Computed values

Crystal  Symmetry  Case  Functional  Result
orthorhombic BaGe₂O₅  Cmce  -  DFT-HSE06  calculated energy gap 3.96 eV
monoclinic NiPd₃Si₄  P2₁/m  (012)-oriented surface, nonmagnetic calculation  DFT-r2SCAN  workfunction 4.80 eV
monoclinic YBiSb₂O₈  P2/c  -  DFT-r2SCAN  modulus of rigidity (G) 44 GPa; elastic modulus 108 GPa
Sc2Mo2C3  C2/m  spin-orbit: if heavy  DFT-r2SCAN  logarithmic average phonon frequency ω_log in r2SCAN, including any spin-orbit correction 33.3 meV; r2SCAN λ⟨ω²⟩ with spin-orbit correction where applied 623 meV²
YMgAl  P63/mmc  gap: HSE06, wavelength: 365, period: 100, width: 30, height: 150  Meep, on PBEsol  wire grid polarizer contrast ratio at 365 nm 31.5 dB; transmission of the wire grid at 365 nm 68 %
tetragonal Nd₂BiO₂  I4/mmm  -  DFT-PBEsol  calculated density 8.06 g cm⁻³; density of states at the Fermi level 0.14 per eV per atom
monoclinic Ru₂GeSi  P2₁  temperature: 600, bands: hse06, carriers: holes, doping: 19  phonons at Γ and the response to a field (r2SCAN)  DC dielectric constant specified in the AMSET settings 53.9; effective polar-mode energy Epo 37 meV
cubic Ag₂MoO₄  Fd3̄m  temperature: 900, bands: hse06, carriers: electrons, doping: 19  AMSET without the carriers' screening of phonons (r2SCAN's bands fitted to HSE06's, with spin-orbit coupling)  S (AMSET, ne = 10¹⁹ cm⁻³, T = 900 K) -461 μV K⁻¹; (S²σ)_max (n-type, T = 900 K, AMSET) 0.9 μW/(cm K²); maximum n-type power factor along the best axis at 900 K (AMSET) 0.9 μW/(cm K²); AMSET n-type PF_best/PF_worst at 900 K and the optimal doping for the best axis 1.0; maximum n-type thermoelectric figure of merit at 900 K for an assumed κL 0.08
monoclinic Cr₂TiV₂O₁₀  Pc  -  r2SCAN+U  modulus of rigidity (G) 94 GPa; elastic modulus 241 GPa
Cs2Rb3SnP3  P21/c  -  r2SCAN+rVV10  formation enthalpy -0.49 eV atom⁻¹
monoclinic CaCo₂O₄  P2₁/m  -  DFT-r2SCAN  incompressibility 164 GPa
triclinic Ga₄O₃(AsO₄)₂  P1  -  r2SCAN+D4  modulus of rigidity (G) 24 GPa; elastic modulus 63 GPa
trigonal Ge₂Bi₂Po₃Te₂  P3̄m1  -  r2SCAN+D4  modulus of rigidity (G) 22 GPa; elastic modulus 55 GPa
hexagonal CaRh₃CuZn  P6̄m2  -  DFT-r2SCAN  incompressibility 139 GPa
chalcopyrite ZnSiSb₂  -  temperature: 300  Boltzmann equation in r2SCAN  Tr(κL)/3 at 300 K from DFT (r2SCAN) and the Boltzmann transport equation 20.53 W m-1 K-1; minimum principal component of κph(300 K) from the BTE at the r²SCAN level 19.82 W m-1 K-1; κL,max/κL,min at 300 K (r2SCAN, BTE) 1.05; average phonon linewidth-to-frequency ratio at 300 K from the Boltzmann transport equation with r2SCAN 0.53 %; fraction of the phonon thermal conductivity carried by interband tunneling at 300 K (r2SCAN BTE) 0.64 %
W5Cu2Al13  I4/m  -  DFT-r2SCAN  incompressibility 168 GPa